Simulation summary

Q: What does optB88-vdW//rev-vdW-DF2 give for the reaction CH3OH* → CH2OH* + H* on Ir(111) precovered with 2.9 CH2CHCH2 per nm² (1.03 nm² cell) (remark: not checked against measurements)?
A: The reaction energy with each species adsorbed separately is 0.04 eV.